sulvanite Cu3NbSe4 (space group P-43m)
functional: GGA-PBE
energy of formation: -0.53 eV per atom